At the r²SCAN level, MgSiPSb (space group Cc) shows a mean distance from Sb to its 4 nearest neighbours of 2.697 Å.
According to r²SCAN, monoclinic ordered Ga$_{0.6}$Al$_{0.4}$Sb (space group C2) has a mean distance from Sb to its 4 nearest neighbours of 2.664 Å.
At the r²SCAN level, monoclinic Ir$_{2}$BiSbP$_{2}$ (space group P2$_{1}$) shows a mean distance from Sb to its 4 nearest neighbours of 2.680 Å and a mean distance from Bi to its 4 nearest neighbours of 2.718 Å.
According to r²SCAN, orthorhombic ZnSiSbAs (space group I2$_{1}$2$_{1}$2$_{1}$) has a mean distance from Sb to its 4 nearest neighbours of 2.578 Å.
According to r²SCAN, monoclinic In$_{4}$NSb$_{2}$As (space group Cm) has a mean distance from Sb to its 4 nearest neighbours of 2.819 Å.
At the r²SCAN level, In4SbP3 (space group Cm) shows a mean distance from Sb to its 4 nearest neighbours of 2.753 Å and a mean distance from P to its 4 nearest neighbours of 2.590 Å.
At the HSE06 level, monoclinic Cd$_{2}$Si$_{2}$PSb$_{3}$ (space group C2) shows a mean distance from Sb to its 4 nearest neighbours of 2.699 Å.
According to HSE06, Zn2SnSiSb2P2 (space group P1, triclinic) has a mean distance from Sb to its 4 nearest neighbours of 2.668 Å.